Computed values

Within r2SCAN+rVV10, monoclinic Cu2HgSnTeSe3 (space group Cm) is found to have an electronic density of states N(EF) with SO coupling of 0.008 per eV per atom.

NiPt8 (space group I4/mmm) was studied in r2SCAN meta-GGA, where its electronic density of states N(EF) with SO coupling equals 1.39 per eV per atom and its cohesion energy calculated with SO coupling equals 5.12 eV atom⁻¹.

trigonal lithium titanium telluride (LiTiTe2) (space group P-3m1) was studied in r2SCAN meta-GGA, where its electronic density of states N(EF) with SO coupling equals 0.32 per eV per atom.

rhombohedral MnGe2Te4 (space group R-3m) was studied in r2SCAN+rVV10, where its electronic density of states N(EF) with SO coupling equals 0.30 per eV per atom.

Within r2SCAN meta-GGA, tetragonal calcium platinum aluminum silicide (CaPt2AlSi) (space group P4/nmm) is found to have an electronic density of states N(EF) with SO coupling of 0.54 per eV per atom and a cohesion energy calculated with SO coupling of 5.19 eV atom⁻¹.

orthorhombic Hg3SeS2 (space group Cmc2_1) was studied in r2SCAN+rVV10, where its electronic density of states N(EF) with SO coupling equals 0.004 per eV per atom.

Within r2SCAN+rVV10, tetragonal Hg4Te3S (space group P-4m2) is found to have an electronic density of states N(EF) with SO coupling of 0.00 per eV per atom.

Within r2SCAN meta-GGA, orthorhombic hafnium nickel phosphide (HfNiP) (space group Pnma) is found to have an electronic density of states N(EF) with SO coupling of 0.44 per eV per atom and a cohesion energy calculated with SO coupling of 5.77 eV atom⁻¹.